crystal; symmetry; case; theory; result
rock-salt BaO; Fm-3m; -1.2% biaxial strain in the (001) plane; optB88-vdW; "ΔE vs. the undeformed cell 3.219 meV atom⁻¹; average in-plane stress (tensile positive) -2.005 GPa"
tetragonal YAgS2 (yttrium silver sulfide); P-42_1m; -; DFT-LDA; CBM effective mass 0.49 m_e
orthorhombic PdRb2F3Cl; Amm2; -; r²SCAN+D3(BJ)-ATM; E_form -2.22 eV per atom
Mg2SiTe2Se2; Fmm2; -; r2SCAN meta-GGA; average volume per atom 30.7 A^3/atom